First-principles data

Compound; Symmetry; Theory; Result
Rb2Pu3VO12; C2/m; r2SCAN+U; "size of the spin moment per oxygen atom with spin-orbit interaction included 0.10 μ_B; net spin magnetisation including spin-orbit coupling 6.72 μB per formula unit"
Y6Ag16Al7; Fm-3m; DFT-r2SCAN; "interband ε_2 at 3 eV 7.4; interband ε_2 at 5 eV 6.2"
CuFe3Cr8S16; R3m; DFT-r2SCAN; μ_Cu -0.10 μ_B
Fr2RhO3; Cmcm; r2SCAN+rVV10; net magnetization 0.0 Bohr magnetons per atom